Q: What does HSE06 give for N_O–Ga_Si in alpha-quartz SiO₂ [P3₂21, trigonal] (charge 0, spin 1, about C1 symmetry, nucleus: O with 1 Si at 1.59 Å and 1 Ga at 1.77 Å, 2.86 Å from the atom with the most spin)?
A: The smallest-magnitude principal value of the ¹⁷O hyperfine tensor is -1.10 MHz, the principal component of A(¹⁷O) with the second-largest magnitude is -1.29 MHz, the largest-magnitude principal value of the ¹⁷O hyperfine tensor is -5.56 MHz and the core-polarization contribution to the ¹⁷O isotropic hyperfine coupling constant is 0.89 MHz.

Q: What does HSE06 give for the point defect Tiᵢ in monoclinic HfO₂ [P2₁/c, monoclinic] (charge +3, spin 1/2, about C1 symmetry, nucleus: O with 1 Ti at 1.95 Å and 3 Hf at 2.13 to 2.23 Å, 1.95 Å from the atom with the most spin)?
A: The smallest-magnitude principal value of the ¹⁷O hyperfine tensor is 4.48 MHz, the principal component of A(¹⁷O) with the second-largest magnitude is 5.00 MHz, the largest-magnitude principal value of the ¹⁷O hyperfine tensor is -15.9 MHz and the core-polarization contribution to the ¹⁷O isotropic hyperfine coupling constant is 3.84 MHz.

Q: What does HSE06 give for the point defect Cu_Al in alpha-Al₂O₃ (charge 0, spin 1, about C3 symmetry, nucleus: O with 3 Al at 1.84 to 1.95 Å and 1 Cu at 1.93 Å, 1.93 Å from the atom with the most spin, mean of 3 alike)?
A: The smallest-magnitude principal value of the ¹⁷O hyperfine tensor is -14.2 MHz, the principal component of A(¹⁷O) with the second-largest magnitude is -14.3 MHz, the largest-magnitude principal value of the ¹⁷O hyperfine tensor is -53.3 MHz and the core-polarization contribution to the ¹⁷O isotropic hyperfine coupling constant is 10.0 MHz.

Q: What does HSE06 give for the point defect Hg_Ga in ZnGaInO₄ [P2/m, monoclinic] (Ga and Zn ordered in rows, charge 0, spin 1/2, about Cs symmetry, nucleus: O with 2 Zn at 1.94 Å, 1 Ga at 2.02 Å and 1 Hg at 2.20 Å, 2.72 Å from the atom with the most spin)?
A: The smallest-magnitude principal value of the ¹⁷O hyperfine tensor is 3.47 MHz, the principal component of A(¹⁷O) with the second-largest magnitude is 3.49 MHz, the largest-magnitude principal value of the ¹⁷O hyperfine tensor is -64.6 MHz and the core-polarization contribution to the ¹⁷O isotropic hyperfine coupling constant is 19.4 MHz.